DFT results

According to optB86b-vdW, monoclinic Ag1 Ga1 Se3 Zn1(010) (Cm) (10.0 Å thin film) has an electron affinity (EA) of 4.4 eV.
At the PBEsol level, a (001)-oriented surface of orthorhombic HfO2 (hafnium(IV) oxide) (Pbcn) (10.4 Å thin film) shows an electron affinity (EA) of 3.0 eV. Experiment gives HfO2 (phase not stated) an electron affinity of 2.5 eV.